Simulation summary

| Crystal | Theory | Remark | Reaction energy for separately adsorbed reactants and products [eV] |
|---|---|---|---|
| dissociation of adsorbed CH3Cl into adsorbed CH3 and Cl on Mo(321) | r2SCAN+rVV10//rev-vdW-DF2 | not checked against measurements | -3.02 |
| dissociation of adsorbed CH3C(C)C(CH2)CH3 into adsorbed CH3C(CH2)C(C)CH2 and H on Ru(10-15) | optB88-vdW//rev-vdW-DF2 | not checked against measurements | -0.44 |